DFT results

Calculations on BaZnOSe (space group P3m1) with DFT (r2SCAN) yield a vibrational contribution to the free energy at 50 K of 33 meV atom⁻¹, a vibrational contribution to the free energy at 100 K of 28 meV atom⁻¹, a vibrational contribution to the free energy at 200 K of 6 meV atom⁻¹, a vibrational contribution to the free energy at 298 K of -26 meV atom⁻¹, a vibrational contribution to the free energy at 600 K of -166 meV atom⁻¹ and a vibrational contribution to the free energy at 1000 K of -411 meV atom⁻¹.

With DFT (r2SCAN), we obtain for CaAu2F8 (space group I422) (remark: signs depend on the cell's orientation) an electro-optic tensor element r41 of -0.73 pm/V.

Calculations on Sr₂BiVO₆ (space group Cmc2₁, #36) with DFT (r2SCAN) yield a specific heat capacity at constant volume cV (T = 298 K) of 0.375 J/g·K.

With DFT (r2SCAN), we obtain for ZnWN₂ (space group P6₃mc, #186) (at T = 300 K) a κL along a of 32 W m-1 K-1, a phonon thermal conductivity along b of 32 W m-1 K-1 and a c-axis lattice thermal conductivity of 12 W m-1 K-1.

Calculations on SrFeSn(PO₄)₃ (space group R3̄, #148) with r2SCAN+U and HSE06 yield a centre of the most intense infrared absorption band of 1041 cm⁻¹, an absolute infrared intensity of the most intense band of 2776 km/mol, a sum of IR intensities of 15708 km/mol and a highest longitudinal-optic (LO) polar mode frequency of 1244 cm⁻¹.

With DFT (r2SCAN), we obtain for HfCo₂Si₂ (space group I4/mmm, #139) a ħω_p,a of 3.8 eV and a ħω_p,c of 5.7 eV.

Calculations on ScAgGe (space group P-62m) with r2SCAN + spin-orbit coupling (remark: The undoped crystal's own electrons and holes change the coefficient by 10 μV/K or more up to 10²⁰ per cm³ at 300 K, up to 10²¹ at 600 K and up to 10²¹ at 900 K, and the second set's often at heavier doping and lower temperature too. Those values, of which some even have their sign reversed, hang on the overlap, and on giving electrons and holes the same relaxation time. r2SCAN can close a real gap. HSE06 gives these bands no gap) yield a Seebeck coefficient S (undoped, DOS scattering, 300 K) of -17 μV/K, a Seebeck coefficient S (undoped, DOS scattering, 600 K) of 4 μV/K and a Seebeck coefficient S (undoped, DOS scattering, 900 K) of 18 μV/K.

With r2SCAN+rVV10 and r2SCAN, we obtain for SrCaMgAsP (space group Cmc2₁, #36) a C44 of 30.3 GPa, a C55 of 41.3 GPa and a C66 of 45.8 GPa.

With DFT (r2SCAN), we obtain for LaSc₃S₆ (space group P2₁/m, #11) (at T = 600 K) an a-axis lattice thermal conductivity of a single 100 nm grain of 1.0 W m-1 K-1, an intragrain lattice thermal conductivity along b for a grain size of 100 nm of 2.0 W m-1 K-1 and a grain-interior phonon thermal conductivity parallel to c at 100 nm grain size of 1.4 W m-1 K-1.

Calculations on TbCuS₂ (space group P2₁/c, #14) with DFT (r2SCAN) yield a centre of the most intense infrared absorption band of 191 cm⁻¹, an absolute infrared intensity of the most intense band of 382 km/mol, a sum of IR intensities of 1452 km/mol and a highest longitudinal-optic (LO) polar mode frequency of 329 cm⁻¹.

With DFT (r2SCAN), we obtain for LaFeSi (space group P4/nmm, #129) an average phonon frequency of the La atoms of 97 cm⁻¹, an average phonon frequency of the Fe atoms of 172 cm⁻¹ and an average phonon frequency of the Si atoms of 267 cm⁻¹.

Calculations on YIr2Si2 (space group I4/mmm) with PBEsol + spin-orbit coupling yield a Tc (μ* = 0.10) of 0.20 K and a Tc (μ* = 0.16) of 0.00 K.

Calculations on monoclinic FeNbO4 (space group P2/c) with r2SCAN+U and HSE06 yield a highest longitudinal-optic (LO) polar mode frequency of 847 cm⁻¹.

With r2SCAN+U, we obtain for NiRuSbO₆ (space group P3̄1c, #163) a single-axis rms displacement u_rms (Ni, 0 K) of 0.041 Å, a single-axis rms displacement u_rms (Ru, 0 K) of 0.030 Å, a single-axis rms displacement u_rms (Sb, 0 K) of 0.030 Å and a single-axis rms displacement u_rms (O, 0 K) of 0.052 Å.

With DFT (r2SCAN), we obtain for β-gallium oxide (at T = 600 K) a Λ_median of heat-carrying phonons of 27 nm, a median vg (heat carriers) of 3.6 km s⁻¹ and a median lifetime of heat-carrying phonons of 7.0 ps.

With r2SCAN+rVV10, we obtain for Rb₂AgSb (space group Cmcm, #63) (at T = 300 K) an a-axis lattice thermal conductivity of a single 100 nm grain of 0.75 W m-1 K-1, an intragrain lattice thermal conductivity along b for a grain size of 100 nm of 0.51 W m-1 K-1 and a grain-interior phonon thermal conductivity parallel to c at 100 nm grain size of 0.66 W m-1 K-1.